HfSi on Ge(110)
functional: r²SCAN with HSE06 band edges
electron barrier: 0.578 eV
hole barrier: 0.0742 eV

orthorhombic Ca2Al2O5(010)/cubic K3AuO(110) junction
functional: r²SCAN+rVV10 with HSE06 band edges
valence offset (film less substrate): -2.05 eV
conduction offset (film less substrate): 1.83 eV

cubic RhSi(110) deposited on cubic SrF2(110)
functional: r²SCAN+rVV10 with HSE06 band edges
remark: this method failed a lab check: a barrier's change between two metals on one substrate
electron barrier: 3.38 eV
hole barrier: 5.69 eV

hexagonal PtSb(10-11) deposited on orthorhombic YF3(010)
functional: r²SCAN+rVV10
shortest distance across: 2.52 Å
interface dipole: 0.331 eV

cubic YNi2(110) deposited on tetragonal Ba2SnO4(001)
functional: r²SCAN+rVV10
shortest distance across: 2.18 Å
interface dipole: 2.30 eV

tetragonal NdOCl(001)/hexagonal CaIn2P2(0001) junction
functional: r²SCAN+rVV10 with HSE06 band edges
remark: 4f levels left out
valence offset (film less substrate): -3.79 eV
conduction offset (film less substrate): 1.01 eV

hexagonal CdS(10-10) deposited on trigonal CaMg2N2(0001), coincidence cell 2
functional: r²SCAN+rVV10
work of separation: 0.749 J/m²
shortest distance across: 2.29 Å
interface dipole: 2.03 eV

Ru on an In2AsP(110) substrate
functional: r²SCAN with HSE06 band edges
remark: this method failed a lab check: a barrier's change between two contacts on one III–V crystal; this method failed a lab check: a barrier's change between two nitrides or other such compounds on Si or Ge
electron barrier: -0.242 eV
hole barrier: 0.993 eV

wurtzite CdTe (P63mc)
functional: HSE06 with spin-orbit coupling where it matters, at 300 K
density-of-states mass of the holes in HSE06: 0.57 mₑ

tetragonal PrOBr(001) deposited on cubic InP(100)
functional: r²SCAN+rVV10
work of separation: 0.479 J/m²
shortest distance across: 3.01 Å
interface dipole: 0.115 eV

SrCa2O3 (strontium calcium oxide) (P-3m1)
functional: an estimate of the branch point (r²SCAN)
height of the branch point above the valence-band top: 2.67 eV

orthorhombic Pt3Ge2(100) deposited on orthorhombic NiSi(001)
functional: r²SCAN+rVV10
work of separation: 3.20 J/m²
shortest distance across: 2.36 Å
contact potential: 0.490 eV

triclinic Bi4O7(010)/InSe(0001) [P-6m2] junction
functional: r²SCAN+rVV10 with HSE06 band edges
valence offset (film less substrate): 0.545 eV
conduction offset (film less substrate): 1.53 eV

PtTeSe on HfSeS
functional: r²SCAN+rVV10
binding energy: 14.3 meV/Å²
spacing: 3.33 Å
interface dipole: 0.0217 eV

tetragonal Cu2CdSiTe4(001) deposited on tetragonal SnO(001)
functional: r²SCAN+rVV10
work of separation: 0.359 J/m²
shortest distance across: 2.57 Å
interface dipole: 0.627 eV

cubic Ge(111) deposited on orthorhombic YF3(101)
functional: r²SCAN+rVV10
work of separation: 0.515 J/m²
shortest distance across: 1.91 Å
interface dipole: 0.667 eV